{"compound": "SiF4(ads) on Mo(321)", "method": "detailed balance with unit sticking on r²SCAN+rVV10//rev-vdW-DF2", "remark": "the same calculation in rev-vdW-DF2 missed its lab check on binding energies", "log10 of the desorption rate constant in s⁻¹ (200 °C)": 10.7, "log10 of the desorption rate constant in s⁻¹ (300 °C)": 11.3, "log10 of the desorption rate constant in s⁻¹ (400 °C)": 11.7}